Computed values

r²SCAN run on NbAl3 (space group I4/mmm, tetragonal), D0₂₂, (110)[1-10] shear, other stress components relaxed finished: Nb-Al bond length (most elongated bond of this type) under a shear strain of 17.5% = 3.030 angstrom